Simulation summary

Within transition-state theory on optB88-vdW//r2SCAN+rVV10, the reaction [C5H7O2]* + HfCp2Cl2 → Cl* + [C5H7O2]Hf(C5H5)2Cl* (HfCp2Cl2 = dichlorobis(cyclopentadienyl)hafnium) at a full inhibitor layer of acetylacetone (enol) (bound by Hacac → C5H7O2* + ½ H2; 2.5 per nm²), less one molecule per cell, on bare ruthenium(0001) (in-plane cell area 1.57 nm², pressure of the gas 10 Pa) (remark: not checked against measurements; the product can fall back, so it assumes a further step that takes 1 s; with estimated vibrations) is found to have a log10 of the net rate per site in s⁻¹, ignoring competing reactions (150 °C) of 1.3, a log10 of the net rate per site in s⁻¹, ignoring competing reactions (250 °C) of -1.4 and a log10 of the net rate per site in s⁻¹, ignoring competing reactions (350 °C) of -3.5.
Within ωB97M-V//ωB97X-D3(BJ), the gas-phase dissociation iPr-fmd⁺ (rearranged) → (CH3)2CHNCH + NiPr⁺ (rearranged) (parent molecule: the neutral radical of the N,N'-diisopropylformamidinato ligand) (remark: not checked against measurements) is found to have a dissociation energy at 0 K of 4.42 eV.
Within optB88-vdW//rev-vdW-DF2, CO/IrAl(110) with mixed Al/Ir termination (remark: the same calculation in rev-vdW-DF2 missed its lab check) is found to have an adsorption energy (negative if bound) of -2.11 eV and a formation energy (against CH4(g), H2O(g) and H2(g)) of 0.52 eV.
CH2/Rh(111), clean surface (coverage 1.01 per nm², reacted: split into CH (on Rh) and H (on Rh), 1 C-H bond opened) was studied in RPBE (remark: the same calculation in r2SCAN+rVV10 missed its lab check; other products may be lower), where its reactive adsorption energy from the gas (negative if exothermic) equals -4.32 eV.
Al hopping between interstitial positions in baddeleyite-type HfO2 (path: the lowest for long-range travel within one plane, charge +3) was studied in HSE06 (remark: not checked against measurements), where its migration barrier equals 2.45 eV, its migration volume (positive if pressure raises the barrier) equals 1.6 Å³, its slope of the migration barrier with tensile biaxial strain in the (001) plane equals -89 meV/% and its slope of the migration barrier with tensile strain under uniaxial stress along [100] equals 65 meV/%.
Within HSE06, an N dangling bond (backed by three Ga) near the interface of SiO2 on the polar faces of GaN (1.1 Å deep in GaN, interface 2, N-face (000-1) GaN/SiO2) (remark: one site in one model) is found to have a net spin moment (charge state 0) of 1 μB, a length of the N atom's shortest bond, to Ga (charge state 0) of 1.907 Å, an intrinsic atomic orbital (IAO) charge of the N atom (charge state 0) of -0.57 e and a largest Hirshfeld spin of one atom, on N (charge state 0) of 0.76 μB.
Within rev-vdW-DF2//r2SCAN+rVV10, the reaction CH3* + H* → CH4(g) (recombinative desorption) at two neighbouring top atoms (Ga-CH3 and Ga-H) on otherwise H-terminated Al0.25Ga0.75N(0001) (H-covered to 0.75 monolayer, 1.04 nm² periodic surface cell) (remark: r2SCAN+rVV10 missed its lab check on barriers; one random arrangement of the alloy) is found to have an activation barrier of 2.29 eV and a reverse barrier (from the adsorbed products) of 0.57 eV.
Within LDA, wurtzite ZnO doped with 8.33% Be on the cation sites ((0001) thin film under -2% biaxial strain, one quasirandom Zn44Be4O48 supercell, monodomain state) (remark: the same calculation in r2SCAN+rVV10 missed its lab check) is found to have a piezoelectric constant d33,f of a clamped film (along its normal) of 3.61 pm/V.
gaseous GeMe2Et⁻ (singlet, anion of: ethyldimethylgermanium) was studied in ωB97X-D3(BJ), where its zero-point energy equals 3.691 eV.
Within r2SCAN with a full core hole, an O atom (neighbours Ga at 1.88 Å (which has 4 O), Ga at 2.00 Å (3 O), Zn at 2.08 Å (4 O), Zn at 2.30 Å (4 O); 2.47 Å from the defect) at an O vacancy (charge 0; the missing O was bonded to 2 Ga and 2 Zn; nearest metals Ga at 1.5 Å, Zn at 1.8 Å, Zn at 1.9 Å, Ga at 2.4 Å and Zn at 3.5 Å) in amorphous InGaZnO4 generated with a cooling rate of 3 K/ps (remark: such values missed their lab check; a learned potential made the glass) is found to have a shift of the onset of the O K-edge absorption (relative to the same atom without the defect) of -0.03 eV and a shift of the centroid of the O K-edge absorption (relative to the same atom without the defect) of -0.39 eV.
Within r2SCAN (VASP), Ge substituting for Al at the (111) coherent twin boundary in cubic Al [Fm-3m, #225] (remark: this method missed its lab check) is found to have a change in the fault energy per 1% of sites (estimated for a dilute random solution) of -2.1 mJ/m².
Within r2SCAN-D4//ωB97X-D3(BJ), the gas-phase dissociative electron attachment e⁻ + BrF4 → BrF3 + F⁻ (remark: not checked against measurements) is found to have a thermochemical threshold energy at 0 K of -1.68 eV.
the gas-phase reaction [MoH5]2 → 2 MoH5 was studied in PBE0-D3(BJ) (remark: not checked against measurements), where its dissociation enthalpy at 298 K equals 309.5 kJ/mol and its reaction entropy at 298 K and 1 bar equals 193 J/(mol K).
The removal of one surface atom as ZnF2(g) on initially clean wurtzite ZnO(10-10) surface after adsorption of 3.0 HF molecules per nm² (1.34 nm² supercell) was studied in rev-vdW-DF2//r2SCAN+rVV10 (remark: not checked against measurements; an upper bound), where its removal energy (at the easiest site found, with any ligands taken from the surface) equals 3.16 eV.
an isolated pair of neutral He and Pb atoms (lowest electronic state found, positive if the Pb end is positive) was studied in scalar-relativistic r2SCAN, where its dipole moment (1.4 Å apart) equals -1.52 D, its dipole moment (1.5 Å apart) equals -1.31 D, its dipole moment (1.6 Å apart) equals -1.13 D, its dipole moment (1.8 Å apart) equals -0.82 D, its dipole moment (2 Å apart) equals -0.58 D and its dipole moment (2.2 Å apart) equals -0.40 D.
the elementary step CH3CO* + * → CH3C* + O* on W(110) was studied in RPBE//rev-vdW-DF2 (remark: not checked against measurements), where its reaction energy (each species adsorbed separately) equals -1.84 eV.
Ni at the Σ5 (310)/[001] symmetric tilt GB in body-centred cubic Mo (Mo-site substitution, d = 2.1 Å from the GB plane, GB area per solute 0.78 nm²) was studied in r2SCAN (remark: this method missed its lab check), where its segregation energy from a substitutional site in bulk Mo (negative if bound) equals -0.48 eV.
Hf(NO3)4 adsorbed on a full inhibitor layer of butanethiol (bound by BuSH → C4H9S* + ½ H2; 6.1 per nm²) on bare copper(111) (surface cell area 1.48 nm²) was studied in transition-state theory on r2SCAN+rVV10 (remark: not checked against measurements; with estimated vibrations), where its Arrhenius activation energy of molecular desorption (250 °C) equals 0.55 eV, its log10 of the prefactor of molecular desorption in s⁻¹ (250 °C) equals 17.7, its log10 of the rate constant of molecular desorption in s⁻¹ (150 °C) equals 11.1 and its log10 of the rate constant of molecular desorption in s⁻¹ (250 °C) equals 12.4.
Within ωB97M-V//ωB97X-D3(BJ), the gas-phase ion-pair formation e⁻ + CuCl(N2) → CuCl⁻ + N2⁺ + e⁻ (remark: not checked against measurements) is found to have a thermochemical threshold energy at 0 K of 15.62 eV.
Interstitial Cu in alpha-Al2O3 [R-3c] (charge 0, spin 1/2, about C1 symmetry, nucleus: O with 3 Al at 1.80 to 1.89 Å and 1 Cu at 2.03 Å, 2.45 Å from the atom with the most spin) was studied in r2SCAN on HSE06 geometries (remark: this charge is never the stable one; in a test radical the isotropic part was over 25% off the all-electron value), where its isotropic ¹⁷O hyperfine coupling a equals -197 MHz and its axial ¹⁷O hyperfine coupling b (A∥ = a + 2b) equals -18.4 MHz.
PtCp adsorbed on Si-terminated PtSi(011) (axes b < a < c) was studied in rev-vdW-DF2 (remark: this method missed its lab check), where its formation energy (against Pt(s), CH4(g) and H2(g)) equals 4.86 eV.
Within r2SCAN-D4//ωB97X-D3(BJ), gaseous SiCl2(NiPr2) (name: dichloro(diisopropylamido)silicon) (remark: not checked against measurements) is found to have a vertical ionization energy of 7.43 eV, an adiabatic ionization energy of 6.46 eV, a vertical electron affinity of 0.92 eV, an adiabatic electron affinity of 2.10 eV and an anion vertical detachment energy of 2.91 eV.
Si–O bond cleavage by aqueous F⁻ in the low-k organosilicate cluster model Si(CH3)2F-OSiH3 (plus 3 explicit H2O, etchant conc. 1 M, proceeding associatively) was studied in ωB97M-V/SMD//B3LYP-D4 (remark: this method missed its lab check; the change with temperature is unreliable), where its Gibbs energy barrier at 80 °C (largest rise from the reactants or any minimum reached first) equals 82.9 kJ/mol and its log10 of the Eyring rate per bond in s⁻¹ (80 °C, 1 mol/L of etchant) equals 0.6.
Within PBE0-D3(BJ)/SMD//B3LYP-D4, hydrolytic Si–O cleavage facilitated by aqueous H2PO4⁻ in a Si(OH)2F-OSi(OH)3 cluster representing SiO2 (plus 3 explicit H2O, etchant conc. 1 M, proceeding associatively) (remark: this method missed its lab check; the change with temperature is unreliable) is found to have a log10 of the Eyring rate per bond in s⁻¹ (80 °C, 1 mol/L of etchant) of 3.0 and a log10 of the Eyring rate per bond in s⁻¹ (160 °C, 1 mol/L of etchant) of 4.5.
splitting of chemisorbed AlH(CH3)2I into adsorbed AlH(CH3)2 and an iodine adatom on Al-terminated Al3Ta(110) was studied in optB88-vdW//rev-vdW-DF2 (remark: the same calculation in rev-vdW-DF2 missed its lab check; the barrier may be too low, as DFT didn't follow the whole path), where its activation barrier from the adsorbed reactant equals 0.59 eV.
dissociative ionisation of gas-phase C2H6 by electron impact, giving CH3⁺, neutral CH3 and 2 outgoing electrons (parent molecule: ethane) was studied in B2GP-PLYP-D3(BJ)//ωB97X-D3(BJ) (remark: this method's mean absolute error is over its lab check's limit), where its thermochemical threshold energy at 0 K equals 13.48 eV.
Within r2SCAN+rVV10, polar orthorhombic (Pca21) ZrO2 with Gd on 6.25% of the cation sites and compensating vacancies on 1.56% of the O sites ((111) film at +2% biaxial strain, one quasi-random Zr30Gd2O63 cell) is found to have a mean Bader charge of Gd of 2.22 e, a mean Bader charge of Zr of 2.69 e and a mean Bader charge of O of -1.35 e.
The etch step (*Si)2(*SiF)CF + HF(g) → (*Si)(*SiF)CHF + *SiF (HF breaking the C-Si back bond; C in place of the reacting Si atom) on F-terminated Si(100)-(2×1) (one F per dimer atom) (cell area 1.18 nm²) was studied in transition-state theory on HSE06-D3(BJ)//r2SCAN+rVV10 (remark: r2SCAN+rVV10 missed its lab check on barriers), where its log10 of the rate of crossing the barrier in s⁻¹ (from the gas at 1 Torr, per free site, 25 °C) equals -22.6, its log10 of the rate of crossing the barrier in s⁻¹ (from the gas at 1 Torr, per free site, 250 °C) equals -11.6, its log10 of the rate of crossing the barrier in s⁻¹ (from the gas at 1 Torr, per free site, 600 °C) equals -5.7, its log10 of the rate constant of crossing the barrier in s⁻¹ (from the adsorbed state, 25 °C) equals -17.4, its log10 of the rate constant of crossing the barrier in s⁻¹ (from the adsorbed state, 250 °C) equals -4.6 and its log10 of the rate constant of crossing the barrier in s⁻¹ (from the adsorbed state, 600 °C) equals 2.3.
Within r2SCAN + spin-orbit coupling + Boltzmann transport with a constant mean free path, orthorhombic MoP2 [Cmc2_1, #36] (r²SCAN geometry, a < c < b setting) (remark: not checked against measurements) is found to have a transverse orbital magnetoresistance Δρ/ρ (averaged over three axes, with field times mean free path at 100 T nm) of 0.48 %, a transverse orbital magnetoresistance Δρ/ρ (averaged over three axes, with field times mean free path at 1000 T nm) of 27 %, a longitudinal orbital magnetoresistance Δρ/ρ (averaged over three axes, with field times mean free path at 100 T nm) of 0.073 % and a longitudinal orbital magnetoresistance Δρ/ρ (averaged over three axes, with field times mean free path at 1000 T nm) of 3.9 %.
Within HSE06 + Boltzmann transport with a constant mean free path, CsCl-type IrGa [Pm-3m] (r2SCAN structure) (remark: not checked against measurements) is found to have a transverse orbital magnetoresistance Δρ/ρ (averaged over three axes, with field times mean free path at 100 T nm) of 1.5 %, a transverse orbital magnetoresistance Δρ/ρ (averaged over three axes, with field times mean free path at 1000 T nm) of 50 %, a longitudinal orbital magnetoresistance Δρ/ρ (averaged over three axes, with field times mean free path at 100 T nm) of 0.75 % and a longitudinal orbital magnetoresistance Δρ/ρ (averaged over three axes, with field times mean free path at 1000 T nm) of 10 %.
Within optB88-vdW//rev-vdW-DF2, CH3N(CH)CH2CH(CH3)O adsorbed on Ni(111) (remark: the same calculation in rev-vdW-DF2 missed its lab check) is found to have a formation energy (against CH4(g), NH3(g), H2O(g) and H2(g)) of 4.06 eV.
the gas-phase ion-pair dissociation e⁻ + CH3CF3 → CH3CF2⁺ + F⁻ + e⁻ (parent molecule: 1,1,1-trifluoroethane) was studied in PBE0-D3(BJ)//ωB97X-D3(BJ) (remark: not checked against measurements), where its thermochemical threshold energy at 0 K equals 9.82 eV.